## RhAlLa<sub>2</sub>O<sub>6</sub> (No. 14)
DFT-r2SCAN results
bulk modulus: 190 GPa